compound; space group; case; theory; remark; result
the first transition state in the aqueous cleavage of the Si-Si bond of SiH2(SiH3)-SiH3 (a cluster model of silicon) by OH⁻; -; "no further explicit waters, etchant at 1 mol/L, associative path; at this point: Si-O forms"; ωB97M-V/SMD//B3LYP-D4; -; "Wiberg bond index of the Si–Si bond to the leaving group 1; charge of the central Si in Knizia's intrinsic atomic orbital scheme 0.21 e; IAO-derived partial atomic charge on the Si being displaced 0.40 e; WBI of the forming Si–O bond 0.04"
adsorbate-free rutile-type SnO2(110); -; ordered monolayer of the phosphonic acid C11H23O3P (R-PO(OH)2 → RPO3H* + H*, R = undec-10-enyl, H* on a surface anion), areal density 4.66 nm⁻², 2-molecule supercell; r²SCAN+rVV10 on rev-vdW-DF2 geometries; "not checked against measurements; sensitive to the slab's thickness; not every molecule is bonded to the surface; protons moved, so the layer isn't quite the equation's product"; energy change per molecule on reaction of the gas with the uncoated surface (negative if energy is released) -3.67 eV
TiCp adsorbed on Si/Ti-terminated Ti5Si3(0001); -; -; rev-vdW-DF2; -; "net QTAIM charge on the adsorbate 0.72 e; ΔΦ upon adsorption (1 adsorbate per 1.44 nm²) -0.24 eV; highest harmonic wavenumber of the adsorbate 3154 cm^-1"
amorphous oxide of In and Ga in the atomic ratio 1:5; -; "Ga atom (bonded to 5 O; 3.46 Å from the defect) at an O vacancy (charge +2; the missing O was bonded to 3 Ga; nearest metals Ga at 1.4 Å, Ga at 2.2 Å, Ga at 2.4 Å, Ga at 3.4 Å and Ga at 3.5 Å)"; r2SCAN meta-GGA; "not checked against measurements; a learned potential made the glass; the structure isn't a minimum in HSE06; includes a lasting rearrangement of the glass; without the cell's charged background, about 0.2 eV higher per unit of positive charge; with the core hole its sign may differ"; "initial-state contribution to the Ga 1s binding energy shift from the average over Ga atoms in the defect-free film -0.14 eV; change in the atom's initial-state Ga 1s binding energy on introducing the defect -0.11 eV"
Cl-covered Co(0001) at a coverage of 1.6 Cl atoms/nm², starting from the clean surface; -; periodic surface cell, 0.63 nm² in area; r²SCAN+rVV10; -; "mean net atomic charge (Bader) before modification, surface Co that gains 1 added Cl neighbours -0.02 e; mean Bader charge of surface Co bonded to 1 added Cl, after modification 0.13 e; average initial length of the Co–Co back bonds left unbroken by the modification, for surface Co atoms that bond to 1 added Cl 2.442 Å; post-modification average Co–Co back-bond distance (unbroken bonds) at surface Co sites with 1 added Cl 2.474 Å"
rutile GeO2; P42/mnm; Cd on Ge's site, charge -1, spin 1/2, about D2h symmetry, nucleus: O with 2 Ge at 1.83 to 1.85 Å and 1 Cd at 2.07 Å, 2.07 Å from the atom with the most spin, mean of 4 alike; HSE06 hybrid DFT; -; "smallest-magnitude principal value of the ¹⁷O hyperfine tensor -10.9 MHz; ¹⁷O principal hyperfine coupling constant (middle by magnitude) -11.5 MHz; oxygen-17 hyperfine interaction tensor eigenvalue farthest from zero -104 MHz; core spin-polarisation contribution to A_iso(¹⁷O) 25.8 MHz"
wurtzite AlN; P63mc; Hf on Al's site next to Ti on Al's site, charge +1, spin 1/2, about Cs symmetry, nucleus: Al with 4 N at 1.88 to 1.93 Å, 2.99 Å from the atom with the most spin; r²SCAN on HSE06 geometries; the isotropic part lacks core polarization; "²⁷Al isotropic hyperfine coupling constant 25.6 MHz; ²⁷Al anisotropic hyperfine constant b (A∥ = a + 2b) 1.12 MHz"
α-gallium(III) nitride; -; Na(Ga) defect, charge 0, Cs but nearly C3v symmetry, local vibrational mode: the 3rd highest of 4, in a phonon gap; PBEsol at r²SCAN's lattice; its lab check passed, but had no case like this; harmonic vibrational frequency 469 cm^-1
Ni/Si-terminated NiSi(010) with one Si atom 1.6 Å below the surface replaced by Sb; -; lattice parameters b < a < c; BEEF-vdW on rescaled rev-vdW-DF2 geometries; "the same calculation in rev-vdW-DF2 missed its lab check on pure metals; metastable, as a structure with a displaced host atom lies lower"; "ΔE_sub (Sb from SbH3(g) − 3/2 H2(g), Si to Si(s)) 0.06 eV; energy of the impurity at this site relative to the same kind of site 5.0 Å deep (negative means more stable here) -0.14 eV"
transition state of the gas-phase protolysis Ir(acac)3 + HI → Ir(acac)2I + Hacac; -; "singlet path; Hacac: acetylacetone (enol), acac: acetylacetonate"; ωB97X-D3(BJ); -; "forming H–O bond length 1.01 Å; Mayer bond order between the bond-forming H and O atoms 0.78"
In2O3 glass; -; reaction In-O + HCl → In-Cl + H-O of one molecule with one In-O bond, site-averaged over 2 representative bonds; PBE0-D3(BJ) on r²SCAN+rVV10 geometries; "the same calculation in r2SCAN+rVV10 missed its lab check on reaction energies; a learned potential made the glass; the search is unsure in glasses with a metal; at some sites it includes a lasting rearrangement of the glass"; energy of reaction from the separated gas molecule and glass, negative when energetically favored 0.83 eV
rutile TiO2; P42/mnm; Mo on Ti's site, net spin 2 μB at charge 0 and 3 μB at charge -1, in a metastable form at charge 0; r2SCAN meta-GGA; "depends on the cell's size; this method missed its lab check"; "ε(1-/0) − Ev 2.01 eV; Ec − ε(1-/0) 0.20 eV"
Si(OSiH3)(OH)2–OSiH3 + H3O⁺(aq) (Si–O acid hydrolysis, SiO2 cluster model); -; without additional explicit water molecules, etchant 1 mol L⁻¹, associative route; ωB97M-V/SMD//B3LYP-D4; "this method missed its lab check; with so few waters the barrier may be far off"; "activation free energy at 25 °C (largest rise from the reactants or any earlier minimum) 74.5 kJ/mol; log10 of the Eyring rate constant per bond (s⁻¹) at 25 °C and 1 M etchant -0.3; Eyring log(k2/M⁻¹ s⁻¹) per bond at 25 °C and infinite dilution -0.3"
cubic cobalt aluminide (CoAl); Pm-3m; constant hydrostatic P = 4 GPa, tension ∥ [111], other σij relaxed, σ and ε referenced to the state under P alone; r2SCAN meta-GGA; run without spin, though a magnetic state lies lower at the highest stress; "H(ε = 1%) − H(ε = 0) in tension 1.3 meV per atom; H(ε = 2.5%) − H(ε = 0) in tension 8.0 meV per atom; H(ε = 5%) − H(ε = 0) in tension 30.0 meV per atom; H(ε = 7.5%) − H(ε = 0) in tension 62.8 meV per atom; H(ε = 10%) − H(ε = 0) in tension 103.8 meV per atom; H(ε = 12.5%) − H(ε = 0) in tension 150.8 meV per atom"
amorphous mixed oxide of indium, gallium and zinc in the atomic proportions 1:3:6; -; "Zn atom (bonded to 4 O; 2.86 Å from the defect) at an O vacancy (charge 0; the missing O was bonded to 1 Ga and 2 Zn; nearest metals Zn at 1.3 Å, Ga at 1.6 Å, Ga at 2.8 Å, Zn at 2.9 Å and Zn at 3.4 Å)"; LAK on r²SCAN geometries; "such values missed their lab check; a learned potential made the glass"; QCC C_Q for Zn-67 -20.6 MHz
gaseous SiCl3(iPr-amd); -; name: trichloro(N,N'-diisopropylacetamidinato)silane; ωB97M-V//ωB97X-D3(BJ); -; RMS radius of the excess-electron orbital in the relaxed anion 1.9 Å